Q: What does LAK on r2SCAN geometries give for a Zn atom (bonded to 4 O; 1.94 Å from the defect) at an O vacancy (charge +2; the missing O was bonded to 1 In, 1 Ga and 1 Zn; nearest metals Zn at 1.9 Å, In at 2.2 Å, Ga at 2.5 Å, Ga at 3.2 Å and Ga at 3.3 Å) in amorphous InGaZnO4 of low density (4.75 g/cm³) (remark: such values missed their lab check; a learned potential made the glass)?
A: The C_Q (e²qQ/h) of ⁶⁷Zn is 23.5 MHz.